{"compound": "SnMo3Nb3Si", "space_group": "R3, rhombohedral", "method": "r2SCAN+rVV10", "total magnetic moment per atom [μB/atom]": 0.0}
{"compound": "Sc2BeAl", "space_group": "Fm-3m", "method": "DFT (r2SCAN)", "volume [Å^3/atom]": 18}
{"compound": "Ga2Li3", "space_group": "R-3m, rhombohedral", "method": "PBEsol with the coupling to phonons", "electronic heat capacity coefficient γ_el [mJ/(mol K²)]": 2.94}
{"compound": "Sn2SeS", "space_group": "P21/m", "method": "HSE06 with spin-orbit coupling", "E_g,dir − E_g (HSE06+SOC) [eV]": 0.31, "SOC-induced band gap narrowing (HSE06) [eV]": 0.02}
{"compound": "InGaTeO6", "space_group": "P312", "system": "gap: HSE06, wavelength: 1064, thickness: 500", "method": "an independent-particle absorption spectrum (r2SCAN, shifted to HSE06's gap)", "theoretical absorption onset relative to the band gap [eV]": 0.18, "spread in the absorption edge across light polarizations [eV]": 0.31, "α at λ = 1064 nm [per μm]": 0.00, "theoretical maximum solar cell efficiency for a film 500 nm thick [%]": 4.1, "index of refraction at 1064 nm": 1.99, "Δn at 1064 nm": 0.049}
{"compound": "AlTc2Si2", "space_group": "I4/mmm, tetragonal", "method": "DFT (r2SCAN)", "heat of formation [eV atom⁻¹]": -0.6}
{"compound": "BeLi2Si", "space_group": "P6_3/mmc, hexagonal", "system": "element: Li", "method": "DFT (r2SCAN)", "E_bind (least tightly bound Li atom) [eV]": 1.39, "extraction voltage of the most weakly bound Li atom [V]": 1.39, "volume occupied by the most loosely bound lithium atom [Å3]": 2.1, "M_tot(cell with one Li atom removed) − M_tot(pristine cell) [μB]": 0.00}
{"compound": "NiMoN2", "space_group": "R3m", "method": "DFT (r2SCAN)", "mass per unit volume [g/cm^3]": 8.05, "cohesive energy E_c [eV atom⁻¹]": 5.26, "N(E_F) [per eV per atom]": 0.01}
{"compound": "CaTe2Br", "space_group": "P-3m1", "method": "r2SCAN+rVV10", "mass per unit volume [g/cm^3]": 4.83, "energy relative to competing phases [meV/atom]": 120, "cohesive energy E_c [eV atom⁻¹]": 3.40}
{"compound": "ZnMg3Sr", "space_group": "P4/nmm, tetragonal", "method": "DFT (r2SCAN)", "electrical resistivity of a square nanowire 8 nm wide at room temperature (r2SCAN) [μΩ-cm]": 15.2}
{"compound": "Sm2HgGe2", "space_group": "P4/mbm", "method": "DFT (r2SCAN)", "mass per unit volume [g/cm^3]": 9.08, "N(E_F) [per eV per atom]": 0.388}
{"compound": "Mo2CuK3O8", "space_group": "C2/c, monoclinic", "system": "compare: mixture", "method": "RPBE", "GGA-RPBE atomic volume [Å^3/atom]": 23.49, "energy of formation E_f at the RPBE level [eV atom⁻¹]": -1.867}